Computed values

[optB86b-vdW] strontium magnesium tin germanide Sr₂Mg₄SnGe₃ (P4̄m2), neutral vacancy on the magnesium sublattice (site 3 of 3), 30 atoms per supercell: density of states within about 0.4 eV of the Fermi level = 0.317 states/eV per atom
[HSE06] cobalt zirconium silicide Co₂ZrSi₂ (I4/mmm), bismuth-on-zirconium substitution, site fraction 1/5: density of states within about 0.4 eV of the Fermi level = 0.300 states/eV per atom
[PBEsol] hafnium tantalum niobium carbide Hf₃TaNb₃C₇ (Cm): density of states within about 0.4 eV of the Fermi level = 0.282 states/eV per atom
[TASK] magnesium sulfide MgS (Cmc2₁): mean electron mass = 0.32 m_e
[r²SCAN+SOC] YPt9Ga2 (P4/mmm), neutral Pt vacancy (site 2 of 4), 24-atom cell: density of states within about 0.4 eV of the Fermi level = 0.577 states/eV per atom
[PET-MAD-S 1.6+D3(BJ) (machine-learned potential)] In₂Po₅ (C2/m): shear modulus (Hill average) = 10.33 GPa, Young's modulus (Hill average) = 27.06 GPa, Poisson's ratio (Hill average) = 0.309
[PET-OMat-S (machine-learned potential)] Pd₆Ge₂Sb (P6̄2m): bulk modulus = 138 GPa
[HISS] IrGeP(110) slab (Pmn2₁), thickness t = 10.1 Å: calculated band gap = 0.0 eV
[HSE06] NbNi₂ intermetallic (P6₃/mmc), (101̄0) surface, thickness t = 8.2 Å: density of states within about 0.2 eV of the Fermi level = 0.765 states/eV per atom
[r²SCAN+SOC] TiPtAu intermetallic (I4mm), (110) surface, thickness t = 4.7 Å: density of states within about 0.2 eV of the Fermi level = 0.759 states/eV per atom
[r²SCAN+D3(BJ)-ATM] Pd₉Au₂Zn intermetallic (P4/mmm), platinum-on-palladium substitution (site 2 of 4), site fraction 1/36: density of states within about 0.4 eV of the Fermi level = 0.985 states/eV per atom
[r2SCAN] Sn₂Si₄CGe₅ (R3): lattice constant a = 6.717 Å, lattice constant c = 19.49 Å, density = 4.742 g/cm³, mean distance to the nearest neighbour = 2.254 Å, mean distance from Sn to its 4 nearest neighbours = 2.521 Å
[PBEsol] antiperovskite Ca₃TlN, neutral vacancy on the calcium sublattice, 40-atom supercell, referenced to the pure elements: defect formation energy = 2.8 eV
[PET-OMat-S (machine-learned potential)] Si₂CSn (Fmm2): energy of formation = 0.4 eV/atom
[HSE06] Au₇Zn₂Ga₂ intermetallic (Imm2), (010) surface, thickness t = 12.4 Å (remark: doubtful: it includes the strain energy of another functional's geometry): surface energy = 0.6 J/m2
[PBEsol] europium chromium arsenide EuCr₂As₂ (Immm): density of states within about 0.4 eV of the Fermi level = 1.500 states/eV per atom, largest spin moment on one atom = 6.759 μB
[r2SCAN] MnAl₆ intermetallic (Cmcm), chromium-on-manganese substitution, site fraction 1/4: density of states within about 0.4 eV of the Fermi level = 0.367 states/eV per atom
[PBEsol+DMFT] manganese iron tin fluoride MnFe₃Sn₂F₁₂ (C2): largest lasting moment of a d shell in the paramagnet = 4.911 μB, largest instantaneous moment of a d shell = 4.919 μB
[r2SCAN] Fe₃Pt₂Ni₇ intermetallic (P4/mmm): density of states within about 0.4 eV of the Fermi level = 0.610 states/eV per atom, spin polarisation near the Fermi level = -59.22 %, largest spin moment on one atom = 3.347 μB
[r2SCAN] InAlGa₂SbAs₃ (Pmm2): energy of mixing from InAl3SbAs3 and InGa3SbAs3 in the Pmm2 structure = 10.37 meV/atom
[v2-sregTM] K₂H₆SnO₆ (R3̄), neutral vacancy on the tin sublattice, 60 atoms per supercell: calculated widest gap near the Fermi level = 2.514 eV, calculated gap between filled and empty levels = 2.514 eV
[SOGGA11] tungsten germanide WGe₂ (I4/mmm): density of states within about 0.4 eV of the Fermi level = 0.264 states/eV per atom
[HSE06] Pd₂AgSn₄ intermetallic (R3̄m), arsenic-on-tin substitution (10-fold site), site fraction 1/16: density of states within about 0.4 eV of the Fermi level = 0.327 states/eV per atom
[HSE12s] Sc₆PtSn₂ intermetallic (P31m), neutral native platinum interstitial, 27 atoms per supercell: density of states within about 0.4 eV of the Fermi level = 0.749 states/eV per atom
[r2SCAN] Pt₇Pd₂ intermetallic (P3̄1m), (0001) surface, thickness t = 20.3 Å: mean distance to the nearest neighbour = 2.765 Å, distance between the film's outermost nuclei = 18.16 Å, shortest distance between two atoms = 2.760 Å
[mBEEF] BaGa2Se4 (Cccm), I substituting for Se (site 1 of 2), 1 in 16 (remark: doubtful: it includes the strain energy of another functional's geometry): substitution energy = 1.7 eV
[r2SCAN] nickel silicide Ni₂Si (P6̄2m): bulk modulus = 221 GPa; vs expt.: Ni2Si (orthorhombic Pbnm, Pnma): bulk modulus 147 GPa (x-ray diffraction)
[r2SCAN] Sr₄AlIn₃ intermetallic (Pm): mean distance from Al to its 3 nearest neighbours = 2.931 Å, mean distance from In to its 3 nearest neighbours = 3.015 Å
[PBEsol] Ag₂Ga₃Al₆ intermetallic (R3̄m), neutral vacancy on the gallium sublattice (site 2 of 2), 44 atoms per supercell: density of states within about 0.4 eV of the Fermi level = 0.374 states/eV per atom
[WC] Fe₁₄CoNi intermetallic (I4/mmm) (remark: doubtful: it includes the strain energy of another functional's geometry): energy of mixing from Fe7Co and Fe7Ni in the P4/mmm structure = -0.150 meV/atom
[r2SCAN] Cs₂RbNbOF₅(100) slab (I4mm), thickness t = 13.3 Å: work function = 1.7 eV
[HISS] FeCo₂Ni intermetallic (P4mm), (110) surface, thickness t = 5.2 Å: density of states within about 0.2 eV of the Fermi level = 0.152 states/eV per atom, spin polarisation near the Fermi level = 37.07 %, largest spin moment on one atom = 3.358 μB